Simulation summary

## wurtzite-type Zn0.67Mg0.33O containing 4.17 at.% substitutional sulfur on an anion basis, zero stress, one Zn32Mg16O46S2 SQS supercell, coherent switching path through the planar layered-hexagonal structure
r2SCAN+rVV10 results
transition-state cell volume normalised by the number of cation sites: 22.92 Å^3
axial ratio c/a at the transition state: 1.296
calculated energy gap (at the transition state): 1.82 eV

## the reaction Si(CH3)3(OC(CH3)(CHC(CH3)(O)))* → Si(CH3)2(OC(CH3)(CHC(CH3)(O)))* + CH3* on Co(0001)
r2SCAN+rVV10//rev-vdW-DF2 results
remark: not checked against measurements; its magnetic state may differ from rev-vdW-DF2's
ΔE_rxn (species adsorbed separately): -0.25 eV

## SiH3N(CH3)2 adsorbed on Co/Si-terminated CoSi(100) precovered with 1.9 (Cp) per nm², 1.56 nm² cell
rev-vdW-DF2 results
remark: this method missed its lab check on clean surfaces; it may split as it lands; an adsorbed state may be short-lived; the clean surface's cell may differ in width
ΔE_ads relative to the clean surface (positive = weaker adsorption): 0.17 eV

## Si adatom on Ni/Si-terminated δ-Ni2Si(101), ideal bulk truncation, energetically most favorable termination
r²SCAN results
remark: this method missed its lab check on pure metals' adatoms; a lower path may exist
migration energy barrier transverse to [010]: 1.42 eV
activation energy for diffusion perpendicular to [010] (formation + migration), stoichiometric crystal at 300 °C: 1.68 eV

## Si-terminated NiSi2(111) with 15.6 Si per nm² preadsorbed plus adsorbed atomic I, slab area 1.15 × 10⁻¹⁴ cm² per cell
rev-vdW-DF2 results
sum of net atomic Bader charges over the adsorbate: -0.43 e
change in surface work function after adsorption: 0.10 eV
highest-frequency harmonic mode of the adsorbate: 126 1/cm

## bimolecular gas-phase abstraction step GeH3 + TaCl5 → GeH3Cl + TaCl4
transition-state theory with Eckart tunneling on ωB97M-V//ωB97X-D3(BJ) results
remark: not checked against measurements; overstated, as the saddle lies below the reactants; strong spin-orbit coupling is left out
log10 of the per-collision reaction probability at 100 °C in the high-pressure limit: -1.5
log10 of the per-collision reaction probability at 200 °C in the high-pressure limit: -2.1
log10 of the per-collision reaction probability at 300 °C in the high-pressure limit: -2.5
log10 of the per-collision reaction probability at 400 °C in the high-pressure limit: -2.7

## monoclinic ZrO2, Ge substitutional on Zr adjacent to a Si substitutional on Zr, charge +1, spin 1/2, about C1 symmetry, nucleus: Zr with 7 O at 2.00 to 2.44 Å, 2.12 Å from the atom with the most spin
HSE06 results
remark: the isotropic part is numerically unsure by about 3 MHz; the isotropic part lacks core polarization
⁹¹Zr isotropic hyperfine coupling constant: 12.7 MHz

## monoclinic (P21/c) Hf0.5Zr0.5O2 with uncompensated vacancies on 1.56% of the O sites, clamped to the polar phase's (111) plane at 0% biaxial strain, in its own lowest orientation, one quasi-random Hf16Zr16O63 cell
HSE06 on r2SCAN+rVV10 geometries results
remark: not checked against measurements; the monoclinic phase is strongly distorted
HOMO energy relative to the polar Pca2_1 film, anion-aligned: 0.06 eV
anion-aligned conduction band edge, with the polar Pca21 film's conduction band edge as zero: 0.07 eV

## Te-site-doped ZnTe (F-43m) with 2.8×10²⁰ N atoms per cm³ (1.56% of that sublattice), ordered doping with neutral centers, lattice parameters constrained to undoped r2SCAN+rVV10 values, excluding spin-orbit coupling
LAK on r2SCAN geometries results
remark: the same calculation in HSE06 missed its lab check
hole Drude effective mass: 0.536 m_e
unscreened free-carrier plasma energy: 0.846 eV

## W(110) (clean surface), B atom (in BH2; bonded to 2 H, and to 4 W of the surface) of the adsorbed product of the step BH3 → BH2* + H*, coverage 0.88 × 10¹⁴ cm⁻²
PBEsol ΔSCF on r2SCAN+rVV10 geometries results
remark: its lab check passed, but had no case like this; the product may have lower forms
B 1s BE (vs. E_F, one-point calibration to experiment): 188.58 eV

## Se on Si's site near the interface of pseudomorphic Si0.75Ge0.25 on Si(001), Si0.75Ge0.25 side of interface 1, depth 2.1 Å, 4 Si first neighbours
TASK results
remark: one site in one model; the same calculation in HSE06 missed its lab check
Fermi level position above the Si0.75Ge0.25 VBM where the stable charge state changes between +2 and +1: 0.14 eV
Fermi level position above the Si0.75Ge0.25 VBM where the stable charge state changes between +1 and 0: 0.53 eV

## isolated Si adatom on Rh(100)
transition-state theory on RPBE with r2SCAN+rVV10's prefactor results
remark: the same calculation in r2SCAN+rVV10 missed its lab check on barriers
adatom hop rate per path along the easy diffusion direction at 25 °C: 1.2e-08 s⁻¹
adatom hop rate per path along the easy diffusion direction at 100 °C: 0.00018 s⁻¹
adatom hop rate per path along the easy diffusion direction at 250 °C: 11 s⁻¹
adatom hop rate per path along the easy diffusion direction at 400 °C: 4900 s⁻¹

## AlN(0001) with its top Al layer fully capped by OH and H2O in a 3:1 ratio, surface O atom (bonded to H and Al; accepting an H bond from O; level with the adsorbate-free surface's top heavy atom) beside reacted acetic acid (split into C2H3O2 (on Al) and H (on O)), coverage 1.00 × 10¹⁴ cm⁻²
r2SCAN+rVV10 results
remark: the slab has an unscreened polarization field; the surface is metastable, as it has a lower form; other products may be lower
bond length d(O-H): 0.96 Å
bond length d(O-Al): 1.76 Å
H-to-acceptor distance in the hydrogen bond received from oxygen: 1.67 Å

## beta-Ga2O3 in C2/m, Fe substitutional on Ga adjacent to a Sn substitutional on Ga, charge +1, spin 5/2, on the Ga site with 6 O at a mean 2.00 Å and the Ga site with 6 O at a mean 2.00 Å, about C1 symmetry, nucleus: Fe with 6 O at 1.93 to 2.18 Å, part of the defect and with the most spin
PBEsol on HSE06 geometries results
remark: transition-metal guests' couplings missed their lab check; the orbital term is left out, and may be large
⁵⁷Fe Fermi contact coupling: -16.2 MHz
anisotropic ⁵⁷Fe hyperfine coupling constant b (A∥ = a + 2b): 0.17 MHz

## protonolysis reaction GaHF2(g) + H2(g) → GaH2F(g) + HF(g)
r2SCAN-D4//ωB97X-D3(BJ) results
remark: the same calculation in ωB97M-V missed its lab check on activation energies
enthalpy of activation at 298 K (singlet pathway, from separated reactants): 90.2 kJ/mol

## the aqueous cleavage of the Ti-O bond of Ti(OH)3-OTi(OH)3 (a cluster model of TiO2) by F⁻, 2 further explicit waters, etchant at 1 mol/L, a path on which the metal first binds the new group
LC-ωPBE-D3(BJ)/SMD//B3LYP-D4 results
remark: this method missed its lab check; includes the metal's uptake of water; the metal may hold too few waters; forms with a further bridge, which can be much lower, were left out
ΔG of the reactant complex vs. separated reactants (25 °C): -5.5 kJ/mol
ΔG_TS1 relative to the sum of the isolated reactants (Ti–F bond making, T = 25 °C): 12.1 kJ/mol
Gibbs free energy change from the separated reactants to the bond-intact intermediate bearing a new non-water ligand on the metal center at 25 °C: -27.1 kJ/mol
Gibbs energy at 25 °C of the second transition state, where the titanium–oxygen bond breaks, referenced to infinitely separated reactants: 13.8 kJ/mol
ΔG(separated reactants → product complex) at 25 °C: 2.8 kJ/mol

## cubic TiC in Fm-3m, Be diffusion via vacancies, C sublattice, paired with V_C, rich limits at the elemental references or the onset of spontaneous vacancy formation, other compounds not considered
RPBE on r2SCAN geometries results
remark: the same calculation in r2SCAN missed its lab check; diffusion in real samples may be far faster
activation energy of diffusion with equilibrium vacancies, Ti-rich: 1.72 eV
activation energy of diffusion with equilibrium vacancies, C-rich: 2.22 eV

## (101) surface of α-cristobalite SiO2 with 4.9 F/nm², ligand transfer F* + HCOOH → HCOO* + HF, which hands HCOO to a top Si atom (originally bonded to 3 O and 1 F), periodic surface cell, 1.63 nm² in area
ωB97M-V//r2SCAN+rVV10 results
remark: r2SCAN+rVV10 missed its lab check on barriers
ΔE‡ relative to the adsorbed state: 0.90 eV
transition-state energy relative to the separated reactants: 0.46 eV
reverse activation barrier relative to the adsorbed products: 0.40 eV
max_(i<j) (E_j − E_i) along the reaction path, including desorption: 0.95 eV

## a-InGaZnO (In:Ga:Zn = 5:1:6), O atom (bonded to 2 In and 2 Zn at 1.96 to 2.35 Å), pristine structure from quench run 5
r²SCAN results
remark: such values missed their lab check; a learned potential made the glass
C_Q(¹⁷O): 2.50 MHz
η (EFG): 0.55

## orthorhombic HfO2 in Pca21, Al substitutional on Hf adjacent to a Si substitutional on Hf, lowest formation energy configuration for each q
HSE06 results
remark: not checked against measurements
relaxation volume ΔV_rel of the -1 charge state, Fermi energy at the valence band edge: 1.5 Å^3
relaxation volume of the defect with charge -1, electron chemical potential at the CBM: 0.1 Å^3
dE_f/dε_∥ ((001) biaxial strain, tension positive, charge state -1, E_F = E_VBM): -105 meV/%
strain derivative of the defect formation energy under uniaxial tension along [100], charge state -1, Fermi level at the VBM: -94 meV/%

## rutile GeO2 in P42/mnm, N on O's site next to N on O's site, charge 0, spin 1, about C2h symmetry, nucleus: O with 3 Ge at 1.88 to 1.91 Å, 2.68 Å from the atom with the most spin, mean of 4 alike
PBEsol on HSE06 geometries results
¹⁷O A_iso: -2.57 MHz
anisotropic ¹⁷O hyperfine coupling constant b (A∥ = a + 2b): -3.41 MHz
nuclear quadrupole coupling constant of ¹⁷O: 7.06 MHz
Voronoi atomic spin population ρ: 0.047 electrons

## As dangling bond backed by two Ga and one As, near the Al2O3/As-terminated GaAs(001) interface, 1.6 Å into the GaAs from interface 2, the lower As-terminated (001) face of GaAs against Al2O3, total charge 0, reaction: As-H + H2O → As-OH + H2
r2SCAN+rVV10 results
remark: one path at one site in one model; an end point may not be fully relaxed; the path dips below its start; not checked against measurements
E_IS − [E(neutral passivated site) + E(H2O, gas)]: -0.81 eV

## amorphous Ga-Zn oxide (Ga:Zn = 2:1), Zn atom (bonded to 4 O; 3.96 Å from the defect) at an O vacancy holding two H (charge +2; as one H on metal and a hydroxyl; the missing O was bonded to 2 Ga and 1 Zn; nearest metals Ga at 1.8 Å, Ga at 1.9 Å, Zn at 3.2 Å, Ga at 3.4 Å and Ga at 3.5 Å)
r²SCAN results
remark: not checked against measurements; a learned potential made the glass; without the cell's charged background, about 0.2 eV higher per unit of positive charge; with the core hole its sign may differ
initial-state Zn 1s core-level shift (CLS) from the mean Zn binding energy in the defect-free film: -0.09 eV
Zn 1s binding energy shift in the initial-state approximation, relative to the same atom without the defect: 0.49 eV

## initially bare bixbyite Y2O3(111), after replacing 1.5 O per nm² by S, 1.94 nm² cell
rev-vdW-DF2//r2SCAN+rVV10 results
E_vac(modified) − E_vac(unmodified), each relative to the potential deep in the slab: 0.91 eV

## amorphous InGaZnO4 with a surface OH density of 6.9 nm⁻², band of the O-H stretch of OH bonded to Ga (one mode per cell) at the reacting site before the step O-SnMe3* + H2O → O-SnMe2(OH)* + CH4 (earlier: SnMe4 binds at O-H and loses Me as CH4), computational cell 1.2 nm² in area
GGA-PBEsol results
remark: such values missed their lab check in r2SCAN+rVV10; one small patch, and a learned potential made the glass
harmonic vibrational frequency: 3720 1/cm

## dissociation of adsorbed AlH2F into AlH2* and F* on Al-terminated ZrAl3(110) (D0₂₃ structure)
harmonic transition-state theory on RPBE//rev-vdW-DF2 results
log₁₀ of the forward rate constant k_f (s⁻¹) at 200 °C: 8.2
log₁₀ of the forward rate constant k_f (s⁻¹) at 300 °C: 9.0
log₁₀ of the forward rate constant k_f (s⁻¹) at 400 °C: 9.6
log10 of the site-normalized backward rate constant in s⁻¹ at unit coverages, 300 °C: 10.6
log10 of the reaction probability per gas-surface collision at 300 °C: 0.0

## LiNbO3-type LiTaO3, Bi substitutional on Li
r2SCAN with HSE06 band edges results
remark: a further charge may be stable
most positive stable charge state: 4 e
lowest stable net charge: 2 e

## polar orthorhombic (Pca21) ZrO2 with Sn on 6.25% of the cation sites, (111) film at -2% biaxial strain, one quasi-random Zr30Sn2O64 cell, lowest unconstrained path found for polarization reversal in 32 formula units
GGA-PBEsol results
remark: not checked against measurements
ferroelectric switching barrier: 21.9 meV per formula unit

## 3C-SiC in F-43m, Ag on Si's site, 3C polytype, charge +1, spin 1, about C3v symmetry, nucleus: Si with 4 C at 1.87 to 1.89 Å, 3.76 Å from the atom with the most spin, mean of 3 alike
PBEsol on HSE06 geometries results
remark: the isotropic part lacks core polarization
A_iso(²⁹Si): -1.52 MHz
²⁹Si dipolar hyperfine coupling T (A∥ = a_iso + 2T): -0.37 MHz

## hydroxylated α-Al2O3(0001), with 15.3 bridging OH per nm², reaction O-H* + Y(MeCp)3 → O-Y(MeCp)2* + MeCpH (first ligand exchange), 1.37 nm² cell
RPBE//r2SCAN+rVV10 results
remark: not checked against measurements
E_rxn (non-interacting reactants to non-interacting products): 0.88 eV
net energy change from isolated reactants to isolated products at the most favorable site examined: 0.29 eV
reaction energy ΔE_r before product desorption, referenced to the separated reactants: 1.22 eV
volatile by-product desorption energy: -0.35 eV

## amorphous SiO2/amorphous InGaZnO4 heterostructure, Ga atom (bonded to 4 O at 1.80 to 1.88 Å; bonded to the added O; 2.9 Å into the amorphous InGaZnO4 from the interface) at interstitial O (charge 0; 1.7 Å into the amorphous InGaZnO4 from the interface) in a stack
PBEsol ΔSCF on HSE06 geometries results
remark: atoms' shifts narrowly missed their lab check; one small model of the interface
Ga 2p core-level shift with respect to the mean binding energy in the interior of a-InGaZnO4 without the defect: -0.08 eV
gallium 2p chemical shift excluding final-state screening, referred to the average photoemission line inside the amorphous InGaZnO4 film without the defect: -0.11 eV
final-state relaxation component of the gallium 2p photoemission shift from the average line inside the amorphous InGaZnO4 before the defect is introduced: 0.03 eV

## Pca2_1 Hf0.5Zr0.5O2 (100) slab in vacuum (6 cation layers), P along c, Hf and Zr in alternate planes, 1×2 periodicity, bare slab, doping 1 Ba_Hf and 1 V_O per 51 Å², dopant sites in the second cation plane from the face with the lower vacuum level before doping
r2SCAN+rVV10 results
remark: not checked against measurements; includes a lasting rearrangement of the host
average ECN of Ba: 7.5
average bond length around barium: 2.623 Å
mean Ba Bader charge: 1.54 e
shortest Ba–V_O distance: 1.46 Å
bond-vector change averaged over bonds far from the dopants: 0.03 Å